First-principles data

Task: estimate the r2SCAN result for Zr8Rh2CuAg (Pmmm) (1 + 1 superlattice).
Answer: avg. distance from Ag to its 8 NNs 2.909 Å